First-principles data

At the r2SCAN level, trigonal Hf6Ti3C2N6 (P-31m) shows a bulk elastic modulus of 243 GPa.
According to r2SCAN, ScIn2O2 (R-3m) has a total magnetic moment per atom of 0.00 μ_B/atom.
At the r2SCAN level, cubic Co2Cr3O12 (Ia-3d) (no spin) shows a formation energy of -1.53 eV/atom.
According to r2SCAN, tetragonal Ca5Au2Sb (I4/mcm) has a max. atomic moment of 0.02 μ_B, a net magnetization of 0.02 T and an absolute DOS spin polarization at E_F of 18 %.
At the HSE06 level, TlLa3O6 (R-3) shows a calculated bandgap energy of 3.67 eV.
At the r2SCAN level, the (11-20) surface of Al3SbTe6 (P-31c) shows a VBM depth below vacuum of 5.44 eV.
At the a learned potential, on a structure that the potential relaxed and DFT didn't level, tetragonal CsNi12CuZn9As2 (P4/mmm) shows a MLIP-relaxed volume (no DFT relaxation) of 13.72 Å³ per atom, a formation energy from a machine-learning potential on its own relaxed structure without DFT relaxation of -0.282 eV/atom and an energy relative to competing phases from a machine-learning potential, on a geometry optimized with the potential but not with DFT of 18 meV atom⁻¹.
At the r2SCAN level, monoclinic Sr7EuAg8(AsO4)8 (Cm) shows a volume per atom of 14.9 Å³ per atom.